Calculated properties

gaseous TeF6, name: tellurium hexafluoride
functional: G0W0@ωB97X-D3(BJ)//ωB97X-D3(BJ)
remark: not checked against measurements
electron binding energy of occupied level 2, numbered downward from the highest with degenerate levels taken together: 17.1 eV
electron binding energy of occupied level 3, numbered downward from the highest with degenerate levels taken together: 18.2 eV
electron binding energy of occupied level 4, numbered downward from the highest with degenerate levels taken together: 20.2 eV
electron binding energy of occupied level 5, numbered downward from the highest with degenerate levels taken together: 24.4 eV
electron binding energy of occupied level 6, numbered downward from the highest with degenerate levels taken together: 37.9 eV
electron binding energy of occupied level 7, numbered downward from the highest with degenerate levels taken together: 38.7 eV